First-principles data

| formula | functional | remark | reaction energy (each species adsorbed separately) [eV] |
|---|---|---|---|
| the reaction SiF2I2* → SiFI2* + F* on Si-terminated tetragonal MoSi2(112) | r2SCAN+rVV10//rev-vdW-DF2 | not checked against measurements | -1.43 |